compound	method	remark	H(TS) − ΣH(isolated starting reactants) at 298 K for step 2 of 2 on the singlet path [kJ mol⁻¹]
gas-phase conversion of IrCl(CO)$_3$ to Ir(SiHCl$_2$)(CO)$_3$ via silylation by SiH$_2$Cl$_2$ with release of HCl	PW6B95-D3(BJ)//ωB97X-D3(BJ)	not checked against measurements	53.8